Compound, Symmetry, Case, Theory, Remark, Result
hexagonal Si₃Ti₅, -, "In atom occupying a Ti lattice site (In_Ti) (15-fold site), 1 in 20", r2SCAN+SOC, -, energy of substitution 1.89 eV
(100)-oriented NbNiSi₂ surface, P4/nmm, 7.1 Å film, PBEsol, -, magnetic moment 0.00 Bohr magnetons per atom
Cd2SnO4, Pbam, "neutral Sn vacancy, 28-atom cell, from the pure elements", LDA, doubtful: it includes the strain energy of another functional's geometry, defect formation enthalpy ΔH_f 11.90 eV
Br₆Li₂Re, P3̄1m, -, rVV10, not the ground state, cell volume per atom 25.8 A^3/atom
Co₃VZr₂, R3̄m, -, PBEsol, -, cell volume per atom 13.8 A^3/atom
NbRu2Fe, P4/mmm, -, LDA (VWN), -, electronic density of states near the Fermi level (within about 0.2 eV) 0.858 states/eV per atom; average v_F 2.989 10⁵ m/s; spin polarisation near the Fermi level -45.07 %; highest spin moment of any atom 2.943 Bohr magnetons
BeCd₃Se₂Te₂, Cmm2, -, PBEsol, -, ΔE_f -0.45 eV/atom
(100)-oriented C₂SiTi surface, P4̄m2, 14.3 Å film, MACE-MPA-0 (machine-learned potential), -, E_surf 1.78 J/m^2
Ca3La4, I4/mmm, "(101) surface, 11.1 Å film", SOGGA, -, electronic density of states near the Fermi level (within about 0.2 eV) 1.555 states/eV per atom
AgAuB₂O₄, C2, -, MACE-MPA-0+D3(BJ) (machine-learned potential), -, maximum phonon frequency at Γ (simulation cell) 1116 cm^-1
(010)-oriented Ag₂Au₆Ge surface, Cmmm, 14.1 Å film, HISS, -, electronic density of states near the Fermi level (within about 0.2 eV) 0.290 states/eV per atom
HfZr7N8, C2/m, "F substituting for N (site 4 of 4), 1 in 24", SevenNet-l3i5 (machine-learned potential), -, energy of substitution -0.18 eV
Cs2RhF4Cl2, I4/mmm, "(100) surface, 6.9 Å film", PBEsol, -, E_vac − E_CBM 6.15 eV
CoO₄U, Imma, "Cr atom occupying a Co lattice site (Cr_Co), 1 in 4", HSE06, -, calculated maximum gap around the Fermi energy 1.449 eV; calculated highest occupied to lowest unoccupied eigenvalue gap 1.449 eV; total magnetization of the cell 11 Bohr magnetons; highest spin moment of any atom 2.824 Bohr magnetons
Ba₃In₂O₉W, P3̄m1, "neutral In-on-Ba antisite defect (In_Ba) (site 2 of 2), 45-atom cell", LDA, -, total magnetization of the cell 0.998 Bohr magnetons; highest spin moment of any atom 0.363 Bohr magnetons
K₂Se₄SrTh, P2/m, "neutral vacant Se site (Va_Se) (next to 3 K, 1 Sr and 2 Th), 32-atom cell, from the pure elements", PBEsol, -, defect formation enthalpy ΔH_f 4.61 eV